First-principles data

r²SCAN+rVV10 run on trigonal CaZn₂P₂(0001) covered by TaN(10-10) [P-6m2] finished: shortest distance across = 2.16 Å, interface dipole = 0.64 eV